Calculated properties

Crystal  Space group  Case  Functional  Remark  Result
TaNbW2C3  R3m  -  PET-OMat-S (machine-learned potential)  -  lowest zone-center optical phonon frequency (negative if imaginary) 55.54 cm^-1
Rb₂CaSn₂Se₄ (rubidium calcium tin selenide)  #12  -  PET-OMat-S (machine-learned potential)  -  lowest zone-center optical phonon frequency (negative if imaginary) 22.49 cm^-1
ordered Sr₀.₇₅Ca₀.₂₅S  #123  -  PET-OMat-S+D3(BJ) (machine-learned potential)  -  lowest zone-center optical phonon frequency (negative if imaginary) 62.72 cm^-1
In₆Se₃S₂  #166  -  PET-OMat-S (machine-learned potential)  -  lowest zone-center optical phonon frequency (negative if imaginary) 22.74 cm^-1
SrScS₂ (strontium scandium sulfide)  #166  -  PET-OMAD-S (machine-learned potential)  -  lowest zone-center optical phonon frequency (negative if imaginary) 148.8 cm^-1
AgBi₂F₈ (silver bismuth fluoride)  #12  -  PET-MAD-S 1.6 (machine-learned potential)  -  lowest zone-center optical phonon frequency (negative if imaginary) 51.72 cm^-1
intermetallic Zr₄Cr₂IrRh  #123  -  SevenNet-l3i5 (machine-learned potential)  -  lowest zone-center optical phonon frequency (negative if imaginary) 29.75 cm^-1
BaSrHf2O6  P4/mmm  -  PBEsol  -  lowest zone-center optical phonon frequency (negative if imaginary) 37.57 cm^-1; relative permittivity ε_r (electronic contribution, averaged over directions) 4.582; static refractive index n(0) averaged over directions 2.141; double refraction (n_e − n_o) -0.001
C₆H₁₆Al₂Cl₄N₂  #2  at 1.5 GPa  r2SCAN+D3(BJ)  -  lowest zone-center optical phonon frequency (negative if imaginary) 60.92 cm^-1
Sr₄Rh₃P (strontium rhodium phosphide)  #25  -  PET-OMat-S (machine-learned potential)  -  lowest zone-center optical phonon frequency (negative if imaginary) 33.81 cm^-1
Ba₂GaNbO₆ (barium gallium niobium oxide)  #123  -2.4% uniaxial strain along [100], other dimensions held  PBEsol  -  lowest zone-center optical phonon frequency (negative if imaginary) -128.7 cm^-1
intermetallic MgLi₈  #139  -  PET-OMAD-S (machine-learned potential)  doubtful: it relaxed to a cell whose proportions differ from the given one's by over 8%  lowest zone-center optical phonon frequency (negative if imaginary) 145.1 cm^-1